Calculated properties

Compound; Space group; Case; Method; Linear thermal expansion coefficient at room temperature from molecular dynamics with a universal interatomic potential [ppm/K]
cubic NiSi2 (nickel disilicide); No. 225; temperature: 1200; PET-MAD, by classical dynamics at 300 K; 15.1